DFT results

Within LAK, Pb2 S3 Se1 Sn2 [R-3m] (remark: doubtful) is found to have an electron effective mass m* of 0.15 m0.
Within PBEsol, the (110) facet of Ni1 Rh8 [I4/mmm] (22.5 Å thick layer) is found to have a theoretical E_gap of 0.00 eV.
Within BLYP, the (11-20) facet of Ba1 H4 Ti1 [R-3m] (3.4 Å thick layer) is found to have a density of states within about 0.2 eV of the Fermi energy of 0.735 states/eV per atom.
Within r2SCAN, neutral Nb_Ti (site 2 of 2) in C4 Mo1 Nb1 Ti6 [R3m] (24-atom supercell, referenced to the pure elements) is found to have an E_form of 0.41 eV.
Within PBEsol, TiGa2F8 [C2/m] is found to have a lowest optical phonon frequency at Γ (imaginary shown as negative) of 48.30 1/cm.
Sn2PbGeSeTe3 [Pm] was studied in LDA (remark: doubtful: it includes the strain energy of another functional's geometry), where its excess enthalpy over a mechanical mixture of R3m Sn2Ge2SeTe3 and R3m Sn2Pb2SeTe3 equals 12.10 meV per atom.
Within r2SCAN, Sc3 Si5 [P-62m] is found to have a density of states within about 0.4 eV of the Fermi energy of 0.334 states/eV per atom.
The (11-20) facet of Cd2 Hg3 S2 Te3 [R3m] (4.4 Å thick layer) was studied in SCAN+rVV10 (remark: doubtful: it includes the strain energy of another functional's geometry), where its surface formation energy equals 0.22 J m⁻².
The (100) facet of Pb2 S1 Se2 Sn1 [Imm2] (8.5 Å thick layer) was studied in vdW-DF (remark: doubtful: it includes the strain energy of another functional's geometry), where its surface formation energy equals 0.32 J m⁻².
Within HISS, the (001) surface of RhNbO4 [P2/c] (10.2 Å film) is found to have a theoretical direct band gap of 3.248 eV.
Within PBEsol, Ge_Ga (next to 1 P and 3 Sb) in Ga3 P1 Sb2 [P3m1] (16.7% Ge doping) is found to have a unit-cell parameter a of 4.224 angstrom, a c-axis length of 10.12 angstrom, an average nearest-neighbor distance at the 4-coordinate dopant site of 2.564 angstrom and a lattice volume change on a per-atom basis of 1.561 %.
Ge_Si (site 5 of 5) in C8 Si5 Ti3 [Cm] (1-in-10 replacement) was studied in r2SCAN, where its substitution energy equals 1.39 eV.
Neutral V_Au in Au1 N3 Zr4 [P6_3/mmc] (48-atom supercell, referenced to the pure elements) was studied in HSE06 (remark: doubtful: it includes the strain energy of another functional's geometry), where its E_form equals 2.00 eV.
Within r2SCAN, a neutral Ga-on-Sn antisite in In6GaSn2 [C2/m] (27-atom cell) is found to have a density of states within about 0.4 eV of the Fermi energy of 0.442 states/eV per atom.
In1 Pd2 Si1 Sr1 [P4/nmm] was studied in r²SCAN+SOC, where its mean atomic volume equals 20.6 A^3/atom.
Ca2 Ge1 O6 Ti1 [I4/m] was studied in HSE06, where its theoretical E_gap equals 4.65 eV.